At the DD-PBE0 on HSE06 geometries level, the point defect N_{O} in bixbyite indium oxide (charge 0, spin 1/2, about C1 symmetry, nucleus: In with 1 N at 2.13 Å and 5 O at 2.17 to 2.25 Å, 2.13 Å from the atom with the most spin) shows a ¹¹⁵In nuclear quadrupole coupling constant of -200 MHz and a Voronoi spin population of the atom of -0.006 electrons. At the DFT-HSE06 level, the Hᵢ–V_{In} pair in InGaZnO₄ (IGZO) (P2/m) (Ga and Zn ordered in rows, charge -1, spin 1/2, on the In site with 6 O at a mean 2.19 Å, about Cs symmetry, nucleus: In with 6 O at 2.10 to 2.27 Å, 2.23 Å from the atom with the most spin, mean of 2 alike) shows a ¹¹⁵In nuclear quadrupole coupling constant of 158 MHz, an asymmetry of the EFG tensor of 0.50, a Voronoi spin population of the atom of -0.005 electrons, a spin-up minus spin-down s occupation in the atom's PAW sphere of -0.003 electrons and an atomic p spin population ρp (PAW sphere) of -0.005 electrons.